Simulation summary

Q: What does HSE06@PBE give for a sheet of In2SeS (R3m) (2 layers) (remark: doubtful)?
A: The electron affinity is 4.7 eV.

Q: What does r²SCAN+rVV10 give for Hf2ZrSTe4Se (Cm) (remark: doubtful: it includes the strain energy of another functional's geometry)?
A: The energy of mixing from Hf2ZrSSe5 and Hf2ZrSTe5 in the Cm structure is 3.524 meV/atom.

Q: What does SevenNet-0+D3(BJ) (machine-learned potential) give for a neutral gallium-on-arsenic antisite defect in ZB gallium arsenide (54-atom cell, As-rich)?
A: The defect formation energy is 1.9 eV.

Task: estimate the PBE result for the (11-20) facet of Pt2NiCuAl5 (P3m1) (8.1 Å film).
Answer: density of states within about 0.2 eV of the Fermi level 0.518 states/eV per atom

Q: What does HSE06@PBE give for the (11-20) facet of BeZn2S2Se (P3m1) (3.7 Å film)?
A: The ionization potential is 7.0 eV.

Q: What does PBE give for the (100) surface of NiZnAs2Te2 (Pmn21) (6.5 Å film)?
A: The surface energy is 0.3 J/m².

Q: What does PBE give for the (001) facet of Fe4Co (I4/mmm) (7.1 Å film)?
A: The work function is 3.8 eV.

Task: estimate the PBEsol result for Cd2HgSeTe2 (P3m1) (remark: without LO-TO splitting).
Answer: top optical phonon 177 cm⁻¹

Task: estimate the PET-OMat-S (machine-learned potential) result for the (010) facet of Zr2PtNi (Amm2) (8.4 Å film).
Answer: surface energy 1.6 J/m²

Task: estimate the PBE result for a neutral copper vacancy in CoCuAl4 (P4/mmm) (24-atom cell).
Answer: density of states within about 0.4 eV of the Fermi level 0.466 states/eV per atom

Task: estimate the PBEsol result for Ga4As2BrCl (Pm).
Answer: mean distance from Cl to its 3 nearest neighbours 2.554 Å and mean distance from Br to its 3 nearest neighbours 2.654 Å

Task: estimate the PBE result for Cd2Zn2SnGeO8 (Pmm2).
Answer: volume 13 Å³ per atom